Calculated properties

At the r2SCAN+rVV10 level, CsBeSbTe3 (P21/m) shows an energy above the convex hull of 37 meV atom⁻¹, a cohesion energy of 3.04 eV atom⁻¹, a theoretical density of 4.96 g/cm3 and an energy of formation including the spin-orbit interaction of -0.535 eV atom⁻¹.

At the r2SCAN meta-GGA level, V2WMoC3 (Cm) shows a shortest V–C distance of 2.02 Å, a shortest Mo–C distance of 2.08 Å and a shortest W–C distance of 2.08 Å.

At the r2SCAN+U level, MnZnMg14O16 (Pmmm, No. 47) shows a shortest Mg–O distance of 2.05 Å, a shortest Zn–O distance of 2.07 Å and a shortest Mn–O distance of 2.11 Å.

According to r2SCAN meta-GGA, CuLaSi (Immm, No. 71) has a λ_dip (reflectance) of 670 nm and a reflectance at the dip of 42 %.

According to r2SCAN meta-GGA, Ir2Y2Si (C2/c, No. 15) has a bulk elastic modulus of 131 GPa.

According to r2SCAN meta-GGA, Al4Rh5Ni (P4/mmm, No. 123) has a mean Bader basin volume V_Bader of Ni of 10.4 Å3, a mean Bader basin volume V_Bader of Rh of 20.1 Å3 and a mean Bader basin volume V_Bader of Al of 5.0 Å3.

According to r2SCAN shifted to the HSE06 gap, PuAlAcO6 (P312, No. 149) has an ordinary refractive index at 589 nm of 2.20 and an index of refraction along c at a wavelength of 589 nm of 1.98.

At the r2SCAN shifted to the HSE06 gap level, NpTeO6 (R-3, No. 148) shows an ordinary refractive index at 589 nm of 2.27 and an index of refraction along c at a wavelength of 589 nm of 2.28.

At the r2SCAN shifted to the HSE06 gap with spin–orbit coupling level, BiTlNa2Cl6 (R3, No. 146) shows a long-wavelength refractive index of 1.93, an ε∞ of 3.71, a refractive index at 589 nm of 2.01, a birefringence Δn at long wavelengths of 0.015, a Δn at 589 nm of 0.017 and a νd of 14.

According to HSE06 hybrid DFT, IrYb6O12 (R-3, No. 148) has a theoretical band gap Eg of 1.72 eV.

At the r2SCAN meta-GGA level, ScBaLiF6 (P-31c, No. 163) shows a V/N of 15.4 Å^3/atom.

According to HSE06 hybrid DFT, CdC10N2H8I2 (Cmmm) has a theoretical band gap Eg of 2.54 eV.

At the r2SCAN shifted to the HSE06 gap level, TaO(PO4) (Cc) shows a photon energy at which the direct absorption coefficient reaches 1 μm⁻¹ of 5.63 eV, a theoretical absorption onset relative to the band gap of 0.32 eV, a photon energy at which the direct absorption coefficient reaches 10 μm⁻¹ of 5.78 eV, a direct optical absorption coefficient α at λ = 589 nm of 0.00 per μm and an ideal solar conversion efficiency of a 0.5 micron thick PV cell without phonon-assisted absorption of 0.0 %.

According to r2SCAN meta-GGA, Al4Au4Y3 (Immm, No. 71) has a mean Bader basin volume V_Bader of Y of 16.0 Å3, a mean Bader basin volume V_Bader of Au of 30.8 Å3 and a mean Bader basin volume V_Bader of Al of 13.7 Å3.

At the r2SCAN meta-GGA level, AlRhLu (Pnma, No. 62) (remark: metallic, and in good metals electrons carry most of the heat) shows an electron thermal conductivity ke at 300 K (WF law) of 19 W/(m K), a bulk-to-shear modulus ratio of 3.08, a compressional wave velocity of 4.37 km/s, a shear sound velocity of 2.08 km/s, a mean sound velocity vm of 2.34 km/s, a Debye temperature of 265 K and a minimum phonon thermal conductivity of 0.69 W/(m K).

According to r2SCAN meta-GGA, Al2Pd8Si (C2/m, No. 12) has a C11 of 178 GPa, a C12 of 139 GPa, a C13 of 141 GPa, a C22 of 248 GPa, a C23 of 142 GPa and a C33 of 232 GPa.

According to r2SCAN meta-GGA, GaEr (Cmcm, No. 63) has a mean net atomic charge of Er from Bader analysis of 1.47 e and a mean net atomic charge of Ga from Bader analysis of -1.47 e.

At the r2SCAN meta-GGA level, Cu4PtPd (F-43m, No. 216) shows an ε2 at 3 eV excluding the intraband (Drude) term of 11 and an ε2 at 5 eV excluding the intraband (Drude) term of 3.9.

According to r2SCAN meta-GGA, Ca2Ni4PdAs3 (P-4m2) has a shortest Ni–As distance of 2.28 Å, a shortest Ni–Pd distance of 2.44 Å and a shortest Ca–Ni distance of 3.07 Å.

According to r2SCAN meta-GGA, Al3Au4La2Ge (P-4m2, No. 115) has a total DOS at the Fermi energy calculated with SOC of 0.48 per eV per atom.

According to r2SCAN+rVV10, Cs2SrCaCl6 (Fm-3m) has an EFG Vzz (Cs) of 0.00 ×10²¹ V/m², an EFG Vzz (Sr) of 0.00 ×10²¹ V/m², an EFG Vzz (Ca) of 0.00 ×10²¹ V/m², an EFG Vzz (Cl) of 2.07 ×10²¹ V/m², an EFG asymmetry parameter η at the Cl site of 0.00 and an absolute value of the nuclear quadrupole coupling constant of chlorine of 4.09 MHz.

At the r2SCAN meta-GGA level, Zr5B2Te (I4/mcm, No. 140) shows a Te 5p PDOS per atom integrated over occupied states of 4.1 and an occupied Te 5p band center relative to the Fermi level of -4.98 eV.

According to HSE06 hybrid DFT, C13H18BF4NO2 (P2_1, No. 4) has a theoretical smallest direct gap of 5.40 eV and a theoretical energy gap including spin-orbit interaction of 5.37 eV.

At the r2SCAN meta-GGA level, SnIn6La (Cmmm, No. 65) shows an ε2 at 3 eV excluding the intraband (Drude) term of 9.8 and an ε2 at 5 eV excluding the intraband (Drude) term of 3.6.

At the r2SCAN+U level, Fe7Ca3Si6O24 (P1, No. 1) shows a bulk-to-shear modulus ratio of 2.01, a compressional wave velocity of 7.85 km/s, a shear sound velocity of 4.29 km/s, a mean sound velocity vm of 4.78 km/s, a Debye temperature of 649 K and a minimum phonon thermal conductivity of 1.9 W/(m K).

At the r2SCAN meta-GGA level, RhLa2CaBa (P4/mmm, No. 123) shows a mean net atomic charge of Ba from Bader analysis of 0.56 e, a mean net atomic charge of Ca from Bader analysis of 1.18 e, a mean net atomic charge of La from Bader analysis of 0.38 e and a mean net atomic charge of Rh from Bader analysis of -2.50 e.

At the r2SCAN+rVV10 level, RbSiS3 (P-1, No. 2) shows an effective mass of holes at an angle of 9° to [110] of 0.71 m_e, a m* of holes at 9° from the normal to (001) of 2.5 m_e and an effective mass of holes at an angle of 7° to [1−10] of 3.9 m_e.

According to HSE06 hybrid DFT, Pb2MnSbO8 (C2/m) has a theoretical smallest direct gap of 1.06 eV.

According to r2SCAN meta-GGA, Pd5Cu2Sb (I4/mmm) has a shortest Pd–Cu distance of 2.59 Å, a shortest Pd–Pd bond length of 2.80 Å and a shortest Pd–Sb distance of 2.80 Å.

At the r2SCAN meta-GGA level, Y2Ga3Si2 (C2/m) shows an Y 4d PDOS per atom integrated over occupied states of 2.3, an occupied Y 4d band center relative to the Fermi level of -2.59 eV, a Ga 4s PDOS per atom integrated over occupied states of 1.1, an occupied Ga 4s band center relative to the Fermi level of -6.16 eV, a Ga 4p PDOS per atom integrated over occupied states of 2.0 and an occupied Ga 4p band center relative to the Fermi level of -3.63 eV.

At the r2SCAN+rVV10 level, BiInMg (Pnma, No. 62) shows a V/N of 28.0 Å^3/atom.

At the r2SCAN+rVV10 shifted to the HSE06 gap level, PaScPb2S6 (R3, No. 146) shows a long-wavelength refractive index of 2.77, an ε∞ of 7.65, a refractive index at 589 nm of 3.04, a birefringence Δn at long wavelengths of 0.103, a Δn at 589 nm of 0.132 and a photon energy at which the direct absorption coefficient reaches 1 μm⁻¹ of 2.76 eV.